Simulation summary

| Formula | Symmetry | Method | Result |
|---|---|---|---|
| monoclinic Zn4Ga3Al | No. 12 | DFT (r2SCAN) | electric field gradient Vzz at Al 4.33 ×10²¹ V/m²; ηQ(Al) 0.45; magnitude of CQ(Al) 15.4 MHz; highest-frequency Al NQR line 4.44 MHz |
| orthorhombic Cd4Te3S | No. 25 | r2SCAN+rVV10 | electric field gradient Vzz at S -2.47 ×10²¹ V/m²; ηQ(S) 0.97; magnitude of CQ(S) 4.14 MHz; highest-frequency S NQR line 2.37 MHz |
| monoclinic CrTiO4 | No. 14 | r2SCAN+U | electric field gradient Vzz at Cr -6.51 ×10²¹ V/m²; ηQ(Cr) 0.25; magnitude of CQ(Cr) 23.6 MHz; highest-frequency Cr NQR line 11.9 MHz; electric field gradient Vzz at Ti 3.25 ×10²¹ V/m²; ηQ(Ti) 0.31 |
| rhombohedral Ca3ZnSc3S8 | No. 166 | DFT (r2SCAN) | electric field gradient Vzz at Ca -0.84 ×10²¹ V/m²; ηQ(Ca) 0.88; magnitude of CQ(Ca) 0.834 MHz; highest-frequency Ca NQR line 0.164 MHz; electric field gradient Vzz at Zn 0.22 ×10²¹ V/m²; ηQ(Zn) 0.00 |
| orthorhombic Y3CuZn2 | No. 65 | DFT (r2SCAN) | electric field gradient Vzz at Cu -0.65 ×10²¹ V/m²; ηQ(Cu) 0.01; magnitude of CQ(Cu) 3.48 MHz; highest-frequency Cu NQR line 1.74 MHz; electric field gradient Vzz at Zn 0.12 ×10²¹ V/m²; ηQ(Zn) 0.95 |
| MnNi5S | P4/mmm | DFT (r2SCAN) | electric field gradient Vzz at Mn -0.57 ×10²¹ V/m²; ηQ(Mn) 0.00; magnitude of CQ(Mn) 4.52 MHz; highest-frequency Mn NQR line 1.36 MHz; electric field gradient Vzz at S 1.64 ×10²¹ V/m²; ηQ(S) 0.00 |
| RbPaOSe2 | P21/m | r2SCAN+rVV10 | electric field gradient Vzz at O -2.34 ×10²¹ V/m²; ηQ(O) 0.04; magnitude of CQ(O) 1.45 MHz; highest-frequency O NQR line 0.434 MHz |
| orthorhombic RhPtSn2 | No. 26 | DFT (r2SCAN) | electric field gradient Vzz at Rh -5.99 ×10²¹ V/m²; ηQ(Rh) 0.66 |
| monoclinic Tl2CO3 | No. 12 | r2SCAN+rVV10 | electric field gradient Vzz at C 2.86 ×10²¹ V/m²; ηQ(C) 0.12 |
| hexagonal LaAuSn | No. 186 | DFT (r2SCAN) | electric field gradient Vzz at La 0.79 ×10²¹ V/m²; ηQ(La) 0.00; magnitude of CQ(La) 3.94 MHz; highest-frequency La NQR line 0.845 MHz; electric field gradient Vzz at Sn 2.81 ×10²¹ V/m²; ηQ(Sn) 0.00 |
| La3CuGeS7 | P63 | DFT (r2SCAN) | electric field gradient Vzz at La -8.70 ×10²¹ V/m²; ηQ(La) 0.98; magnitude of CQ(La) 43.4 MHz; highest-frequency La NQR line 8.33 MHz; electric field gradient Vzz at Cu 7.85 ×10²¹ V/m²; ηQ(Cu) 0.00 |
| tetragonal FeNiRh4Ga2 | No. 123 | DFT (r2SCAN) | electric field gradient Vzz at Rh -1.34 ×10²¹ V/m²; ηQ(Rh) 0.21 |
| hexagonal Nb4AlC2S | No. 187 | DFT (r2SCAN) | electric field gradient Vzz at Al -4.51 ×10²¹ V/m²; ηQ(Al) 0.00; magnitude of CQ(Al) 16.0 MHz; highest-frequency Al NQR line 4.80 MHz; electric field gradient Vzz at C 0.31 ×10²¹ V/m²; ηQ(C) 0.00 |
| monoclinic La2MnC2 | No. 12 | DFT (r2SCAN) | electric field gradient Vzz at Mn -8.59 ×10²¹ V/m²; ηQ(Mn) 0.77; magnitude of CQ(Mn) 68.6 MHz; highest-frequency Mn NQR line 18.8 MHz |
| RhAuZn2 | I4/mmm | DFT (r2SCAN) | electric field gradient Vzz at Rh 4.98 ×10²¹ V/m²; ηQ(Rh) 0.00; electric field gradient Vzz at Zn -1.87 ×10²¹ V/m²; ηQ(Zn) 0.00; magnitude of CQ(Zn) 5.53 MHz; highest-frequency Zn NQR line 1.66 MHz |
| Ra5TeS4 | C2/m | r2SCAN+rVV10 | electric field gradient Vzz at Te 3.12 ×10²¹ V/m²; ηQ(Te) 0.58 |